crystal & theory & density ρ [g/cc] & ⟨d$_{NN}$⟩ [Å] & cell length a [Å] & lattice parameter c [Å] & avg. NN distance at the Sr site (12 neighbors) [Å] & experiment \\
\hline
α-ThSi2-type strontium disilicide & r²SCAN & 3.494 & 2.612 & 4.446 & 13.82 & 3.299 & density = 3.51 g/cm³ (α-ThSi2 type, high-pressure high-temperature synthesised form, X-ray diffraction), a = 4.438, c = 13.83 Å (α-ThSi2 type) \\